DFT results

- Cd9ZnHg2S12 [Cm]: r2SCAN density ρ 5.150 g/cm³, average nearest-neighbor distance ⟨dNN⟩ 2.501 Å, cell length a 15.27 Å, b 12.43 Å, c-axis lattice parameter 7.162 Å, conventional-cell β 117.9 °
- Al4Te2SeS, sheet: PBEsol CBM depth below vacuum 4.02 eV